At the harmonic phonons in HSE06 (as a correction to r²SCAN's, with PBEsol+U's Born charges) level, KNdMnWO6 [No. 4] shows a HSE06-calculated single-axis √⟨u²⟩ of O at T = 298 K of 0.087 Å and a phonon band centre ω_av of O at the HSE06 level of 425 cm^-1.

According to harmonic phonons in HSE06 (as a correction to r²SCAN's), SrCrO4 [No. 88] has a HSE06-calculated single-axis √⟨u²⟩ of O at T = 298 K of 0.117 Å and a phonon band centre ω_av of O at the HSE06 level of 441 cm^-1.